Calculated properties

Formula & Symmetry & Method & Result \\
\hline
La2MgAg & P4/mmm & DFT (r2SCAN) & reflectance (λ = 450 nm) 47 %; reflectance (λ = 550 nm) 52 %; reflectance (λ = 633 nm) 61 %; reflectance (λ = 650 nm) 62 % \\
Ba3Mg7Zn4 & C2/m & DFT (r2SCAN) & ω$_{p}$ 2.82 eV; root-mean-square Fermi velocity 3.99 ×10⁵ m/s; ρ$_{0}$ × λ 26.8 ×10⁻¹⁶ Ω m²; smallest intraband plasma frequency 2.31 eV; highest plasma frequency ω$_{p}$ in any direction 3.17 eV; figure of merit ρλ along the optimal transport axis 21.2 ×10⁻¹⁶ Ω m² \\
magnesium phosphide (MgP$_{2}$) & #64 & r2SCAN shifted to the HSE06 gap & calculated absorption onset energy minus bandgap 0.56 eV; direct absorption edge (α = 10 μm⁻¹) 2.55 eV; linear absorption coefficient (direct transitions, 589 nm) 4.4 per μm; theoretical maximum power conversion efficiency of a 0.5 μm thick solar cell from direct absorption 20.6 % \\
Ca$_{6}$PdPt$_{5}$ intermetallic & #65 & DFT (r2SCAN) & N_3d(E$_{F}$) of Ca in states/(eV·Ca atom) 0.13; N_4d(E$_{F}$) of Pd in states/(eV·Pd atom) 0.13; N_5d(E$_{F}$) of Pt in states/(eV·Pt atom) 0.14 \\
lanthanum indium gallium selenide (La$_{2}$InGaSe$_{5}$) & #36 & r2SCAN+rVV10 & 4s-projected electron count per Ga site in the occupied bands 1.0; barycentre of the filled part of the Ga 4s band referenced to the valence band edge E$_{v}$ -7.84 eV; 4p-projected electron count per Ga site in the occupied bands 1.7; 4p-projected electron count per Se site in the occupied bands 4.5; barycentre of the filled part of the Se 4p band referenced to the valence band edge E$_{v}$ -2.78 eV \\
Ba5Al & C2/m & DFT (r2SCAN) & stiffness matrix element C$_{46}$ -2.2 GPa \\
LiPaTiO5 & C2/c & DFT (r2SCAN) & energy separation ΔE to the next valence band 0.16 eV \\
sodium cadmium phosphide (NaCd$_{4}$P$_{3}$) & #166 & r2SCAN shifted to the HSE06 gap & calculated absorption onset energy minus bandgap 0.08 eV; direct absorption edge (α = 10 μm⁻¹) 2.03 eV; linear absorption coefficient (direct transitions, 589 nm) 13 per μm; theoretical maximum power conversion efficiency of a 0.5 μm thick solar cell from direct absorption 19.0 % \\